First-principles data

Formula; Symmetry; Method; E_f [eV per atom]
RbKAgP; P21/m, no. 11; N12; -0.20
Cs2NaIrO6; Fm-3m; DFT (r2SCAN); -1.12
Sr2CdAsSb; Cmc21, no. 36; DFT-PBEsol; -0.92
Ta3MoV2C6; P4mm, no. 99; OFR2; -0.51
CdZnTe2; I-42d, no. 122; DFT (r2SCAN); -0.56
PbSnS2; R-3m; PET-OMat-S (machine-learned potential); -0.49
Ir2CoNi; I-4m2, no. 119; RPA@r²SCAN; 0.04
CdHg3Se4; I-42m; SOGGA; -0.26
In2B4As3Sb3; P3m1; PET-MAD-S 1.6 (machine-learned potential); 0.19
Sc3CoRuNi; I4/mmm, no. 139; DFT-PBEsol; -0.49
TiNbWRu; Pmmm, no. 47; AM05; -0.25
InAl2P2N; Imm2, no. 44; SCAN+rVV10; -0.68
K4Ca2Cd2BiSb3; Fmm2; DFT (LDA); -0.67
In2LuAlS6; R3, no. 146; MACE-MPA-0+D3(BJ) (machine-learned potential); -1.14
yttrium disilicate; Fd-3m, no. 227; DFT-PBEsol; -3.22
ZrZnGa2; P4/mmm, no. 123; optB88-vdW; -0.47